Calculated properties

| Compound | Symmetry | System | Theory | Remark | Result |
|---|---|---|---|---|---|
| indium monophosphide | - | Si interstitial defect | DD-RSH-CAM | a lower state may be missing; the guest may have taken a host atom's site; this method missed its lab check | transition level above valence band (+2/0) 1.37 eV; transition level below conduction band (+2/0) 0.08 eV |
| Al,Y-codoped m-HfO2 (P21/c), 6.25% Al and 6.25% Y per cation site, compensating V_O on 3.12% of O sites | - | stress-free, Hf28Al2Y2O62 SQS supercell, one configuration | r2SCAN+rVV10 | - | density 9.391 g/cm³; effective polar phonon frequency 341 cm-1 |
| bare TiN(100) | - | reaction [C5H4N]* + MoO2Cl2 → Cl* + [C5H4N]MoO2Cl* at a full inhibitor layer of pyridine (bound by pyridine → C5H4N* + ½ H2; 4.5 per nm²), less one molecule per cell,, 1.78 nm² cell | optB88-vdW//r2SCAN+rVV10 | not checked against measurements; from a constrained structure, not a true saddle; the top may be a constrained point on the way into the layer | transition-state energy (relative to the separated reactants) -0.50 eV |
| magnesium-doped zinc blende ZnO, 50 at.% on the cation sublattice | - | stress-free, Zn24Mg24O48 SQS supercell, one configuration | LDA | not checked against measurements | lattice constant a 4.501 Å |
| surface step HCl(ads) → Cl(ads) + H(ads) on C54-phase TiSi2(111) with Si termination | - | - | harmonic transition-state theory on optB88-vdW//rev-vdW-DF2 | the same calculation in rev-vdW-DF2 missed its lab check on barriers | log10 of the forward rate constant in s⁻¹ (200 °C) 10.9; log10 of the forward rate constant in s⁻¹ (300 °C) 10.9; log10 of the forward rate constant in s⁻¹ (400 °C) 11.0; log10 of the backward rate constant in s⁻¹ (300 °C, per site at unit coverages) 3.2; log10 of the reaction probability per collision from the gas (300 °C) -1.0 |
| indium-doped zinc blende GaN, 8.33 at.% on the cation sublattice | - | stress-free, Ga44In4N48 SQS supercell, one configuration | r2SCAN+rVV10 | the same calculation in HSE06 missed its lab check | calculated band gap (counting any defect levels) 1.9 eV |
| clean Co(0001) | - | O atom (in OH; bonded to H, and to 3 Co of the surface; one of 2 alike) of reacted H2O2 (split into 2 × OH (on Co)), surface concentration Γ = 1.19 nm⁻² | PBEsol ΔSCF on r2SCAN+rVV10 geometries | other products may be lower | core-level O 1s binding energy (from the Fermi level, calibrated to one measured line) 531.78 eV |
| S substituting for Ni at the coincidence interface of Pnma NiSi(010) with two sheets of graphene | - | substituting for Ni 1.1 Å from the interface plane, one solute atom per 1.13 nm², matched at 4:21 surface cells, rotated by 12.6°, graphene strained by 2.4% and 1% | r2SCAN+rVV10 | not checked against measurements; an idealized interface, with no sites tried inside the graphene; the solute relaxes over 1 Å off that site | segregation energy from a substitutional site in bulk NiSi (negative if bound) -3.78 eV |
| o-hafnium(IV) oxide | No. 29 | pair made of Mg replacing Hf and C replacing O, energetically preferred configuration in each charge state | HSE06 | an unsure charge correction; its two charges lie on unlike sites or axes; not checked against measurements | pressure coefficient of the transition level's height above the valence band (+4/+2) -8 meV/GPa; pressure coefficient of the transition level's depth below the conduction band (+4/+2) 17 meV/GPa |
| rutile-structured TiO2 | - | (100) film at -0.5% biaxial strain, space group Pnnm, the ideal rutile cell's axes | r2SCAN+rVV10 | not checked against measurements | lattice constant a 4.613 Å; lattice constant b 4.561 Å; lattice constant c 2.936 Å; volume per formula unit 30.89 Å³ |
| zinc monoxide | - | pair made of a Zn monovacancy and Sn replacing Zn, charge +1, spin 1/2, about C1 symmetry, nucleus: O with 4 Zn at 1.95 to 1.99 Å, 3.02 Å from the atom with the most spin | HSE06 | - | principal ¹⁷O hyperfine value (smallest in size) 1.69 MHz; principal ¹⁷O hyperfine value (middle in size) 1.76 MHz; principal ¹⁷O hyperfine value (largest in size) -16.0 MHz; core-polarization part of the isotropic ¹⁷O hyperfine coupling 4.93 MHz |
| the transition state in the aqueous cleavage of the Si-N bond of Si(NH2)3-N(SiH3)2 (a cluster model of silicon nitride) by HCl | - | 3 further explicit waters, etchant at 1 mol/L, its parts already together, direct path with no adduct; at this point: Si-Cl forms and Si-N breaks | ωB97M-V/SMD//B3LYP-D4 | - | Si-N Wiberg bond order (bond to the leaving group) 0.21; intrinsic atomic orbital charge on the central Si 1.61 e; intrinsic atomic orbital charge on the leaving N -1.15 e; Si-Cl Wiberg bond order (forming bond) 0.63 |